Calculated properties

| Crystal | System | Method | Remark | Intrinsic activation barrier (referenced to the adsorbed reactants) [eV] | E_TS (relative to separated reactants) [eV] | Reverse activation energy relative to the adsorbed products [eV] |
|---|---|---|---|---|---|---|
| α-quartz SiO2(0001) with 9.7 geminal silanols per nm² | etch step (*O)Si(OH)3 + H2O(g) → *OH + Si(OH)4(g) (H2O breaking the last Si-O back bond; once the site has reacted with 1 H2O), 1.44 nm² cell | HSE06-D3(BJ)//r2SCAN+rVV10 | r2SCAN+rVV10 missed its lab check on barriers; a higher saddle may lie on the way | 1.52 | 0.87 | 1.17 |